DFT (r2SCAN) run on In4AuPdSr2 in Amm2, Ni_Pd, 1 in every 4 substituted finished: energy of substitution = 1.22 eV
PET-OMat-S (machine-learned potential) run on In4AuIrSr2 in Amm2, (010) facet, 4.5 Å thin film finished: surface formation energy = 0.71 J m⁻²
DFT (LDA) run on Co2Pt2NiAl in P4mm, (110) surface, 7.6 Å film finished: electronic density of states near the Fermi level (within about 0.2 eV) = 1.331 states/eV per atom, largest atomic spin magnetic moment = 1.988 μB
hybrid DFT (HSE06) run on Al4Ga2N3As3 in P3m1, Se_As (next to 1 Al and 3 Ga), 1 in every 9 substituted (remark: doubtful: it includes the strain energy of another functional's geometry) finished: energy of substitution = 0.10 eV
HSEsol run on Al4CuPt in C2/m, (100) facet, 6.7 Å thin film finished: work function = 4.29 eV
DFT (PBEsol) run on Al2In3AsSb4 in C2, neutral Va_Sb (next to 2 Al and 2 In), 30 atoms/cell finished: calculated largest eigenvalue gap in the neighborhood of the Fermi level = 0.242 eV, calculated gap between the highest occupied and lowest unoccupied levels = 0.000 eV
DD-r2SCANH run on ilmenite NiTiO3 in R-3, Mg substituting for Ni, 1 in 8 (remark: not the ground state) finished: calculated largest eigenvalue gap in the neighborhood of the Fermi level = 3.684 eV, calculated gap between the highest occupied and lowest unoccupied levels = 3.684 eV, net magnetic moment of the simulation cell (spin only) = 14 μB, largest atomic spin magnetic moment = 1.721 μB
DFT (PBEsol) run on M-NbGdO4, (010) facet, 5.5 Å thin film finished: surface formation energy = 1.21 J m⁻²
DFT (LDA) run on AlZnV4C2 in P-6m2 (remark: doubtful: it includes the strain energy of another functional's geometry) finished: ΔHf = -0.50 eV per atom
DFT (PBEsol) run on Co2P2O7 in P21/c, (010) surface, 9.7 Å film (remark: not the ground state) finished: surface formation energy = 0.63 J m⁻²
DFT (LDA) run on Pd3Pt2Fe4 in C2/m finished: electronic density of states near the Fermi level (within about 0.2 eV) = 0.814 states/eV per atom, spin polarization near the Fermi level = -54.58 %, largest atomic spin magnetic moment = 2.910 μB
DFT (PBEsol) run on ZnMgSe2 in Cm, neutral Mg_Zn (site 3 of 3), pure-element reservoirs, 24-atom supercell (remark: doubtful: it relaxed to a cell whose proportions differ from the given one's by over 8%) finished: formation energy E_f = -1.06 eV
r2SCAN+rVV10 run on ReMoS2Se2 in Pm, freestanding sheet, thickness of 2 layers finished: electronic density of states near the Fermi level (within about 0.2 eV) = 0.496 states/eV per atom
DFT (PBEsol) run on Zn5MgTe6 in P3m1, Sb_Te (site 5 of 6), 1 in every 18 substituted finished: energy of substitution = 1.50 eV
MGGAC run on AlAuTi in I4mm, (110) facet, 4.1 Å thin film finished: work function = 4.51 eV
MACE-MPA-0 (machine-learned potential) run on EuTa2O6 in P4/mmm, neutral O vacancy (6-fold site), 36-atom cell, from the pure elements finished: formation energy E_f = 5.39 eV